Simulation summary

## hydroxylated monoclinic ZrO2(-111), with 4.5 bridging OH per nm², reaction O-H* + Ru(EtCp)(dmpd) → O-Ru(EtCp)* + Hdmpd (Ru(EtCp)(dmpd) = (2,4-dimethylpentadienyl)(ethylcyclopentadienyl)ruthenium), 1.33 nm² cell, gas at 10 Pa
transition-state theory on ωB97M-V//r²SCAN+rVV10 results
remark: r2SCAN+rVV10 missed its lab check on sticking probabilities
Arrhenius activation energy of the reaction from the adsorbed state (250 °C): 1.59 eV
log10 of the rate constant of the reaction from the adsorbed state in s⁻¹ (250 °C): -1.1
log10 of the reverse rate constant in s⁻¹ (250 °C): 6.9
log10 of the reaction probability per collision (250 °C): -9.3

## Ru (0001), bare, tetrakis(dimethylamido)hafnium adsorbed on a full inhibitor layer of 1,3-diisopropylimidazol-2-ylidene (bound by IiPr → C9H15N2* + ½ H2; 1.9 per nm²), less one molecule per cell,, 1.57 nm² cell
optB88-vdW//r²SCAN+rVV10 results
remark: not checked against measurements; it binds more strongly between the inhibitors
molecular adsorption energy (negative if bound): -1.32 eV

## clean TiN(100), reaction Mo(CO)6 → Mo(CO)5* + CO* at a full inhibitor layer of butyltrihydroxysilane (bound by Si(nBu)(OH)3 → SiC4H11O3* + ½ H2; 5.6 per nm²), less one molecule per cell,, 1.78 nm² cell, gas at 10 Pa
transition-state theory on optB88-vdW//r²SCAN+rVV10 results
remark: not checked against measurements; a surface atom is drawn up, over an unknown barrier; from a constrained structure, not a true saddle; its electronic state is in doubt; with estimated vibrations
log10 of the rate constant of the reaction from the adsorbed state in s⁻¹ (250 °C): -50.5

## amorphous Al2O3 with 7.2 OH per 100 Å² of surface, reaction O-H* + Hf(NMe2)4 → O-Hf(NMe2)3* + HNMe2 (Hf(NMe2)4 = tetrakis(dimethylamido)hafnium) at a full inhibitor layer of bis(dimethylamino)dimethylsilane (bound by SiMe2(NMe2)2 + H* → SiC4H12N* + C2H7N; 1.8 per nm²), 1.11 nm² cell, gas at 10 Pa
transition-state theory on ωB97M-V//r²SCAN+rVV10 results
remark: not checked against measurements; from a constrained structure, not a true saddle; one patch of a glass that a learned potential made; the slab has a lower form; the top may be a constrained point on the way into the layer; with estimated vibrations
Arrhenius activation energy of the reaction from the adsorbed state (250 °C): 0.25 eV
log10 of the rate constant of the reaction from the adsorbed state in s⁻¹ (250 °C): 5.8
log10 of the reverse rate constant in s⁻¹ (250 °C): 2.9
log10 of the reaction probability per collision (250 °C): -7.5

## amorphous HfO2 with 6.7 OH per 100 Å² of surface, reaction C2H3O2* + H2O → AcOH + OH* at a full inhibitor layer of acetic acid (bound by AcOH + OH* → C2H3O2* + H2O; 6.7 per nm²), 1.19 nm² cell, gas at 10 Pa
transition-state theory on optB88-vdW//r²SCAN+rVV10 results
remark: r2SCAN+rVV10 missed its lab check on layers' densities and losses; a lower path may exist; an unconfirmed saddle; one patch of a glass that a learned potential made; the top comes before the co-reactant splits; with estimated vibrations
Arrhenius activation energy of the reaction from the adsorbed state (250 °C): 1.20 eV
log10 of the rate constant of the reaction from the adsorbed state in s⁻¹ (250 °C): 3.1
log10 of the reverse rate constant in s⁻¹ (250 °C): 10.4
log10 of the reaction probability per collision (250 °C): -8.3

## bare NiSi(010), in the setting Pnma, whose b is the shortest axis, reaction C5H14NSi* → CH2* + C4H12NSi* at a full inhibitor layer of (dimethylamino)trimethylsilane (bound by SiMe3(NMe2) → SiC5H14N* + ½ H2; 0.9 per nm²), 1.13 nm² cell
transition-state theory on optB88-vdW//r²SCAN+rVV10 results
remark: r2SCAN+rVV10 missed its lab check on layers' densities and losses; faster ways of decomposing weren't searched; the product can fall back, so it assumes a further step that takes 1 s; the products may lie far above their lowest places; the slab has a lower form; with estimated vibrations
log10 of the net rate per site in s⁻¹, ignoring competing reactions (150 °C): -10.9
log10 of the net rate per site in s⁻¹, ignoring competing reactions (250 °C): -8.9
log10 of the net rate per site in s⁻¹, ignoring competing reactions (350 °C): -7.5
log10 of the net rate per site in s⁻¹, ignoring competing reactions (450 °C): -6.5

## bare W(110), reaction C8H20NSi* → CH2* + C7H18NSi* at a full inhibitor layer of (tert-butyl)(dimethylamino)dimethylsilane (bound by SiMe2(tBu)(NMe2) → SiC8H20N* + ½ H2; 2.0 per nm²), 1.48 nm² cell
transition-state theory on r²SCAN+rVV10 results
remark: this method missed its lab check on layers' densities and losses; the products may lie far above their lowest places; with estimated vibrations
log10 of the reverse rate constant in s⁻¹ (250 °C): 6.9

## Cu (111), bare, reaction Ru(tmm)(CO)3 → Ru(tmm)(CO)2* + CO* (Ru(tmm)(CO)3 = tricarbonyl(trimethylenemethane)ruthenium) at a full inhibitor layer of isopropanol (bound by iPrOH → C3H7O* + ½ H2; 3.4 per nm²), less one molecule per cell,, 1.48 nm² cell
optB88-vdW//r²SCAN+rVV10 results
remark: not checked against measurements; the inhibitors move aside, over an unknown barrier; the top may be a constrained point on the way into the layer
transition-state energy (relative to the separated reactants): 0.12 eV
shift of the transition-state energy by the inhibitor (inhibited less uninhibited surface, each at its best site): 0.16 eV